Calculated properties

Formula	Symmetry	Case	Theory	Result
orthorhombic MnFeP2	Pmn21	sheared by +2.25% between the [001] and [100] axes	PET-OMat-S (machine-learned potential)	energy relative to the unstrained cell 2.408 meV/atom; shear stress 3.049 GPa
SnPb3O4	I4mm	+1.2% biaxial strain in the (001) plane	GW (G₀W₀@PBE)	calculated band gap 1.4 eV